crystal; case; theory; remark; total electron-impact ionization cross section at the peak [Å²]; electron energy at which the ionization cross section peaks [eV]
gaseous Ru(Me-amd)2(CO)2; name: dicarbonylbis(N,N'-dimethylacetamidinato)ruthenium; binary-encounter-Bethe (BEB) theory on G0W0 levels//ωB97X-D3(BJ); not checked against measurements; 45.6; 76